DFT results

Q: What does r2SCAN+rVV10 give for GeH4 adsorbed on hydroxylated monoclinic HfO2(-111), with 2.3 terminal OH, 2.3 bridging OH and 2.3 H2O per nm² (coverage 0.76 per nm², intact)?
A: The surface deformation energy is 0.03 eV, the ΔE_def of the adsorbate is 0.02 eV, the ΔE_int of the deformed adsorbate and slab is -0.43 eV, the E_ads,nl (nonlocal dispersion part of the adsorption energy) is -0.22 eV, the change in zero-point energy upon adsorption is 0.04 eV and the highest normal-mode wavenumber of the adsorbate in the harmonic approximation is 2214 1/cm.

Task: estimate the r2SCAN+rVV10 result for atomic O adsorbed on Co(0001), with a full layer of H in fcc hollows (coverage 1.19 per nm²) (remark: at best metastable, as a reacted form is lower in r2SCAN+rVV10; a bond of the surface opens).
Answer: surface deformation energy 0.96 eV, ΔE_int of the deformed adsorbate and slab -4.97 eV, E_ads,nl (nonlocal dispersion part of the adsorption energy) -0.13 eV, change in zero-point energy upon adsorption 0.08 eV and highest normal-mode wavenumber of the adsorbate in the harmonic approximation 546 1/cm

Q: What does r2SCAN+rVV10 give for HCl adsorbed on bare Si(111), with adatoms and rest atoms (2×2) (coverage 0.65 per nm², intact) (remark: at best metastable, as a reacted form is lower in r2SCAN+rVV10)?
A: The surface deformation energy is 0.03 eV, the ΔE_def of the adsorbate is 0.18 eV, the ΔE_int of the deformed adsorbate and slab is -0.61 eV, the E_ads,nl (nonlocal dispersion part of the adsorption energy) is -0.09 eV, the change in zero-point energy upon adsorption is 0.00 eV and the highest normal-mode wavenumber of the adsorbate in the harmonic approximation is 1518 1/cm.

Q: What does r2SCAN+rVV10 give for CoCp(CO)2 adsorbed on β-Si3N4(0001) with 6.0 F and 6.0 NH per nm² (coverage 0.67 per nm², intact)?
A: The surface deformation energy is 0.02 eV, the ΔE_def of the adsorbate is 0.00 eV, the ΔE_int of the deformed adsorbate and slab is -0.68 eV and the E_ads,nl (nonlocal dispersion part of the adsorption energy) is -0.40 eV.